Compound & Symmetry & System & Theory & Remark & Result \\
\hline
monoclinic ZrO2 & P21/c & Cl on O's site next to Sr on Zr's site, charge -1, on the O site with 3 Zr at 2.05 to 2.16 Å, atom: Cl with 4 Zr at 2.45 to 3.27 Å, 9 O at 2.60 to 3.02 Å and 1 Sr at 2.75 Å, part of the defect & PBEsol ΔSCF on r2SCAN geometries & such values missed their lab check, which had only other elements & Cl 2p XPS chemical shift vs. Cl on the O site (q = +1) -0.55 eV \\
GaAs (gallium arsenide) & - & Zn-Ga pair (Zn$_{\mathrm{Ga}}$–Ga$_{\mathrm{As}}$), charge 0, spin 1/2, about Cs symmetry, nucleus: Zn with 3 As at 2.39 to 2.40 Å, part of the defect, 3.13 Å from the atom with the most spin & DD-PBE0 on HSE06 geometries & probably depends on the cell's size; the isotropic part lacks core polarization & ⁶⁷Zn isotropic hyperfine interaction A$_{iso}$ -2.46 MHz; axial component (A∥ − A$_{iso}$)/2 of the ⁶⁷Zn hyperfine tensor -0.33 MHz \\
antipolar Pbca Hf$_{0.5}$Zr$_{0.5}$O$_{2}$ co-doped with 3.12% Al on the cation sublattice and 1.56% H on the anion sublattice & - & stress-free, one quasi-random Zr16Hf15AlO63H cell & r2SCAN+rVV10 & - & mean Bader charge on Al atoms 2.60 e; mean Bader charge on Hf atoms 2.73 e; mean Bader charge on Zr atoms 2.68 e; mean Bader charge on H atoms -0.62 e; mean Bader charge on O atoms -1.36 e \\
In–P bond cleavage in In(OH)$_{2}$(H$_{2}$O)-PH$_{2}$ (a cluster model of InP) by HF in aqueous solution & - & 1 further explicit water, etchant at 1 mol/L, a path on which the metal first binds the new group & PBE0-D3(BJ)/SMD//B3LYP-D4 & this method missed its lab check; the metal has fewer neighbors than in many solids, so may react far more easily than its film; the metal may hold too few waters; ωB97M-V's barriers on metals are below measured ones & activation free energy at 25 °C (largest rise from the reactants or any earlier minimum, on or off the pathway) 92.5 kJ/mol; base-10 logarithm of the per-bond Eyring rate in s⁻¹ at 25 °C and an etchant concentration of 1 mol L⁻¹ -3.4 \\
monoclinic hafnium oxide & - & Zr-Zr pair (Zr$_{\mathrm{Hf}}$–Zr$_{\mathrm{Hf}}$), charge -1, spin 1/2, about C1 symmetry, nucleus: Zr with 7 O at 2.10 to 2.27 Å, part of the defect, 3.29 Å from the atom with the most spin & DD-PBE0 on HSE06 geometries & hardly checked against measurements for such a metal; much of the isotropic part may be the PAW potential's error; the isotropic part is numerically unsure by about 3 MHz; the orbital term is left out, and may be large; the isotropic part lacks core polarization & isotropic ⁹¹Zr HFCC 44.6 MHz \\
hydroxylated (101) surface of α-cristobalite SiO$_{2}$, 4.9 OH nm⁻², all single silanols & - & reaction O-H* + SbBr3 → O-SbBr2* + HBr (first ligand exchange), 1.63 nm² cell & transition-state theory on RPBE//r2SCAN+rVV10 & r2SCAN+rVV10 missed its lab check on barriers; a higher saddle may lie on the way & lg(r/s⁻¹) per free surface site, gas → TS, 1 Torr, 100 °C -14.0; lg(r/s⁻¹) per free surface site, gas → TS, 1 Torr, 200 °C -11.0; lg(r/s⁻¹) per free surface site, gas → TS, 1 Torr, 300 °C -9.1; lg(r/s⁻¹) per free surface site, gas → TS, 1 Torr, 400 °C -7.7 \\
amorphous GaZnO_x (Ga/Zn = 5/1) & - & Ga atom (bonded to 5 O; to 4 O without the defect; 3.48 Å from the defect) at an O vacancy (charge +2; the missing O was bonded to 3 Ga; nearest metals Ga at 1.8 Å, Ga at 1.9 Å, Ga at 2.6 Å, Ga at 3.2 Å and Ga at 3.3 Å) & HSE06 on r2SCAN geometries & such values missed their lab check; a learned potential made the glass; includes a lasting rearrangement of the glass & C_Q(⁷¹Ga) -16.1 MHz \\
amorphous GaZnO_x (Ga/Zn = 1/2) & - & Zn atom (bonded to 4 O at 1.92 to 1.98 Å) (the higher in coupling of 2 such), defect-free, quenched sample 6 & r2SCAN with semicore states & such values missed their lab check; a learned potential made the glass & ⁶⁷Zn NMR quadrupolar coupling parameter C_Q 19.8 MHz \\
4H-SiC(0001) slab whose top-layer Si atoms are each capped with a single H & - & etch step (*C)3Si• + CCl4(g) → (*C)3SiCl + CCl3(g) (the dangling bond taking Cl from CCl4), 0.98 nm² cell & HSE06-D3(BJ)//r2SCAN+rVV10 & on the hexagonally stacked one of this polytype's two terraces & calculated initial thin-slab band gap including surface states 2.21 eV; highest occupied level of the slab relative to the vacuum level before reaction -5.63 eV; position of the slab's lowest empty level prior to reaction, with the vacuum level set to zero -3.42 eV; calculated electronic gap of the thin product slab (surface states included, no gas-phase products present) 3.42 eV; highest occupied orbital energy ε$_{HOMO}$ of the slab relative to E$_{vac}$ (post-step, any volatile product removed) -6.67 eV; bottom of the slab's unoccupied states relative to vacuum at the end of the step, with any evolved gas removed -3.25 eV \\
interstitial H near the interface of monoclinic ZrO2(001) on amorphous SiO2 & - & 0.7 Å into the amorphous SiO2 from interface 1, bonded to 1 O at charge +1, bonded to 1 Si at charge -1 & TASK & one site in one model; one charge is only metastable; its depth differs with its charge; the same calculation in HSE06 missed its lab check & trap level E$_{t}$(+1/0) above E$_{V}$ of monoclinic ZrO$_{2}$ 5.66 eV \\
Cr at the symmetric [1-210] tilt grain boundary with (10-11) boundary plane in hcp Ru & - & substituting for Ru 2.3 Å from the boundary plane, one solute atom per 0.66 nm² & r2SCAN meta-GGA & this method missed its lab check & E$_{seg}$ vs. substitutional solute in bulk Ru (E$_{seg}$ < 0: segregation favored) -0.03 eV \\
rutile TiO$_{2}$ codoped with 3 Sb_Ti and 1 Li_Ti per 16 f.u. & - & lowest arrangement found, stress-free, space group C2, the ideal rutile cell's axes a ≤ b, single domain at 0 K and fixed strain & r2SCAN+rVV10 with PBEsol's Born charges and ε∞ & this method missed its lab check; the rutile cell can't hold a distortion that may lower it; functionals disagree over twofold along one direction; undoped rutile TiO2 comes out much too soft & Tr(ε$_{static}$)/3 108; static relative permittivity along the a axis 107; static κ along the b axis 128; zero-frequency relative permittivity for E ∥ c 88.0 \\
TiSi (titanium monosilicide) & Pnma & Nb diffusing interstitially, axes b < c < a & r2SCAN meta-GGA & - & QTAIM (Bader) net atomic charge of Nb at the saddle point -0.12 e; magnetic moment of Nb at the transition state 0 Bohr magnetons; transition-state relaxation volume 27.6 Å3; minimum Nb-Ti distance at the transition state 2.09 angstrom; minimum Nb-Si distance at the transition state 2.43 angstrom \\
Hf (hafnium) & P6$_{3}$/mmc & B–vacancy complex, B next to 6 Hf, including the vacancy's formation, B taken from α-rhombohedral B & RPBE on rescaled r2SCAN geometries & not checked against measurements; a site further from the vacancy may bind it more & solution energy without ZPE correction 1.70 eV \\
near-surface Cl diffusion into the Si-terminated PtSi(011) slab & - & axes b < a < c, 1.3 Cl atoms/nm², from its most stable site on the surface to that 2.37 to 4.73 Å deep & rev-vdW-DF2 + harmonic transition-state theory & not checked against measurements; rough, as the saddle is mainly a motion of other atoms; the saddle leads to a state with a displaced host atom & log₁₀(k/s⁻¹) at 200 °C -60.3; log₁₀(k/s⁻¹) at 300 °C -47.7; log₁₀(k/s⁻¹) at 400 °C -38.8 \\
amorphous In-Ga-Zn oxide (In:Ga:Zn = 4:1:1) & - & Zn atom (bonded to 3 O; to 4 O without the defect; 2.52 Å from the defect) at an O vacancy holding one H (charge +1; as H on metal; the missing O was bonded to 3 In and 1 Zn; nearest metals In at 2.2 Å, In at 2.3 Å, Zn at 2.5 Å, In at 2.6 Å and Ga at 3.3 Å) & r2SCAN meta-GGA & not checked against measurements; a learned potential made the glass; without the cell's charged background, about 0.2 eV higher per unit of positive charge; with the core hole its sign may differ & initial-state Zn 1s binding energy relative to the average for zinc in the defect-free film 0.60 eV; ΔE$_{B}$(Zn 1s, initial state) with respect to the same site in the defect-free cell 0.92 eV \\